DFT results

MACE-MPA-0 (machine-learned potential) predicts that fluorite-type MgF2 [#225] has a Hill shear modulus of 40.23 GPa, an E_Hill of 106.3 GPa, a C11 of 266.9 GPa, a C12 of 15.41 GPa and a C44 of 14.02 GPa. Experiment gives MgF2 (P42/mnm) a shear modulus of 53.9 GPa and a Young's modulus of 110 GPa.

HSE06 predicts that BaPbNb2O6 [P4/mmm] (on the lattice of BaPbTi2O6) has a calculated energy band gap of 0.00 eV.